First-principles data

Q: What does r2SCAN+D3(BJ)-ATM give for Cd2Hg2ZnTe5 (I-4m2) (remark: doubtful: it includes the strain energy of another functional's geometry)?
A: The E_f is -0.38 eV per atom.

Q: What does DFT-r2SCAN give for Cu8In (Immm, #71) (remark: doubtful: it includes the strain energy of another functional's geometry)?
A: The E_f is 0.02 eV per atom.

Task: estimate the PET-MAD-S 1.6 (machine-learned potential) result for RbLiH2Br4 (I222, #23).
Answer: E_f -1.15 eV per atom

Task: estimate the BEEF-vdW result for TiNb2V (F-43m, #216) (remark: doubtful: it includes the strain energy of another functional's geometry).
Answer: E_f 0.08 eV per atom

Q: What does PET-OMAD-S (machine-learned potential) give for Ga4Al2As3P3 (C2)?
A: The E_f is -0.40 eV per atom.

Task: estimate the r2SCAN+D3(BJ) result for a sheet of SnSSe (C2/m, #12) (1L).
Answer: E_f -0.44 eV per atom

Task: estimate the PET-MAD-S 1.6 (machine-learned potential) result for Ca2LaIr (Pnma, #62).
Answer: E_f -0.44 eV per atom

Q: What does MACE-MPA-0 (machine-learned potential) give for Sc4Pd2AuIn (R-3m, #166)?
A: The E_f is -0.74 eV per atom.

Q: What does DFT-r2SCAN give for FeRu3Co2Ni2 (Fmm2, #42) (remark: doubtful)?
A: The E_f is 0.15 eV per atom.

Q: What does MS-B86bl give for Zr5Pt (Cmmm, #65) (remark: doubtful: it includes the strain energy of another functional's geometry)?
A: The E_f is -0.34 eV per atom.

Task: estimate the DFT-HSE06 result for FeNi6 (R-3) (remark: doubtful: it includes the strain energy of another functional's geometry).
Answer: E_f -0.13 eV per atom

Task: estimate the PBEsol+D3(BJ) result for ordered Ga0.8Al0.2As (Cm, #8) (remark: doubtful: it includes the strain energy of another functional's geometry).
Answer: E_f -0.28 eV per atom